compound  space group  method  remark  result
rhombohedral BeCd2ZnTe4  R3m  r²SCAN  -  CBM effective mass 0.13 m_e
cubic Ba6SnS8  Fm-3m  TM  -  atomic volume 33.0 Å3/atom
rhombohedral Ti2AlC  R-3m  WC  -  atomic volume 13.8 Å3/atom
rhombohedral Ir  R-3m  WC+SOC  -  density of states within about 0.2 eV of the Fermi energy 1.096 states/eV per atom; ⟨vF⟩ 4.922 10⁵ m/s
Sr2PtCu3  R-3m  MACE-MPA-0 (machine-learned potential)  without LO-TO splitting  maximum zone-center phonon frequency (no LO-TO splitting) 150 cm⁻¹
Ta2TiMo9  Immm  LDA  doubtful: it includes the strain energy of another functional's geometry  energy of mixing ΔE_mix (reference states: TiMo3 and TaMo3, both in space group Immm) -3.996 meV per atom
orthorhombic B3AlP3As  Amm2  SevenNet-0 (machine-learned potential)  -  Debye temperature from elastic wave velocities 459.0 K
Sc5InN6  Pmmm  AM05  doubtful: it includes the strain energy of another functional's geometry  E_form -1.79 eV per atom